Computed values

Task: estimate the DFT (LDA) result for the (10-11) surface of CaTiO3 [R-3] (4.4 Å film) (remark: doubtful: it includes the strain energy of another functional's geometry).
Answer: surface energy σ 1.18 J m-2

Task: estimate the DFT-HSE06 result for a neutral sulfur monovacancy in Pd3Tl2S2 [R-3m] (28-atom supercell, elemental reference states) (remark: doubtful: it includes the strain energy of another functional's geometry).
Answer: formation enthalpy 2.05 eV

Q: What does DFT-PBEsol give for a (110)-oriented surface of Ag7Cu [P4/mmm] (film 4.0 angstroms in thickness)?
A: The surface energy σ is 1.18 J m-2.

Task: estimate the PBEsol+DMFT result for a neutral nitrogen monovacancy (next to 4 Cr, 1 Mo and 1 Ta) in TaMo2CrN2 [P4mm] (24 atoms per supercell).
Answer: largest paramagnetic-state d-shell local moment at long times 2.435 μ_B and highest instantaneous on-site magnetic moment of the d electrons 2.974 μ_B

Q: What does DFT-r2SCAN give for a (110)-oriented surface of Fr2NaFeCl6 [Fm-3m] (film 11.0 angstroms in thickness)?
A: The surface energy σ is 0.24 J m-2.

Task: estimate the DSH result for wurtz-stannite Cu2HgSiS4.
Answer: calculated largest energy gap near the Fermi level 2.204 eV and calculated HOMO-LUMO gap 2.204 eV

Task: estimate the MS2 result for ordered Sn0.75Si0.25O2 [P3m1].
Answer: ΔEf -1.68 eV per atom

Task: estimate the r²SCAN+D3(BJ) result for iridium at the platinum position in 1T-platinum disulphide (1 in every 9 substituted).
Answer: unit-cell edge length a 3.563 Å, lattice parameter c 4.896 Å, average distance from the dopant site to its 6 nearest neighbors 2.365 Å and relative variation of the volume per atom -4.415 %

Q: What does DFT-HSE06 give for a thin film exposing the (001) face of Fe4Co3 (thickness ≈ 10 Å, indexed as {100} in the underlying cubic cell, Mn substituted for the outermost Fe)?
A: The vacuum work function is 3.79 eV.

Task: estimate the DFT-HSE06 result for a (100)-oriented surface of ZrTaC2 [P4/nmm] (film 8.0 angstroms in thickness).
Answer: calculated energy band gap 0.00 eV

Q: What does DFT-r2SCAN give for Hf4Al2S [P-1]?
A: The unit-cell edge length a is 3.447 Å, the length of lattice vector b is 6.063 Å, the lattice parameter c is 6.996 Å, the density ρ is 9.931 g/cc, the average nearest-neighbor distance is 2.498 Å and the average nearest-neighbor distance for aluminum atoms is 2.539 Å.

Q: What does DFT-r2SCAN give for carbon at the oxygen position in ilmenite-type cadmium metastannate (1 in every 24 substituted) (remark: doubtful)?
A: The maximum spin magnetic moment on a single atom is 1.079 μ_B.

Task: estimate the DFT-PBEsol result for Mg2ZnCdS4 [Cm].
Answer: directionally averaged hole effective mass (harmonic mean) 0.569 m₀ and energy relative to the composition-weighted average of MgCdS2 and MgZnS2 in their Cm forms 1.668 meV/atom

Q: What does DFT-HSE06 give for a (100)-oriented surface of Ba2GaAsP [Pmmn] (film 8.6 angstroms in thickness)?
A: The electron affinity χ is 2.53 eV.

Q: What does DFT-PBEsol give for a neutral magnesium monovacancy in MgPt2Ni [P4/mmm] (32-atom supercell, elemental reference states)?
A: The formation enthalpy is 3.06 eV.

Task: estimate the DFT-PBEsol result for W3Ag [Immm].
Answer: DOS within ~0.2 eV of EF 0.654 states/eV per atom, Fermi-surface average of vF 4.140 10⁵ m/s, G_VRH 90.41 GPa, modulus of elasticity (Hill average) 243.5 GPa, Poisson's ratio (Voigt–Reuss–Hill average) 0.346 and polycrystalline P-wave velocity 4.734 km/s

Q: What does DFT-r2SCAN give for Nb5MoN6 [P-31m]?
A: The DOS within ~0.4 eV of EF is 0.340 states/eV per atom and the energy relative to the composition-weighted average of MoN and NbN in their P63/mmc forms is -12.98 meV/atom.

Task: estimate the DFT-HSE06 result for Cs3KNa4Se2Te2 [I4mm].
Answer: calculated energy band gap 2.93 eV

Task: estimate the r²SCAN+rVV10 result for the (110) surface of W3Cr [Fm-3m] (6.5 Å film) (remark: doubtful: it includes the strain energy of another functional's geometry).
Answer: surface energy σ 3.88 J m-2

Q: What does LAK give for KNa2P [Fm-3m]?
A: The electron band mass is 0.19 m₀.

Q: What does DFT-r2SCAN give for tellurium at the selenium position (next to 1 Ca and 3 Mo) in Chevrel phase CaMo6Se8 (1 in every 16 substituted)?
A: The DOS within ~0.4 eV of EF is 0.377 states/eV per atom.

Q: What does DFT-HSE06 give for chromium at the molybdenum position (site 1 of 3) in TaW3Mo3N7 [Cm] (1 in every 9 substituted)?
A: The energy of substitution is -1.22 eV.

Q: What does DFT (LDA) give for a neutral sulfur monovacancy (site 8 of 8) in ordered Hf0.5Zr0.25Ti0.25S2 [P3m1] (36 atoms per supercell) (remark: doubtful)?
A: The calculated largest energy gap near the Fermi level is 0.286 eV.

Task: estimate the DFT-PBEsol result for a thin film exposing the (11-20) face of Mn3N (roughly 8 angstroms thick) (remark: doubtful).
Answer: vacuum work function 4.13 eV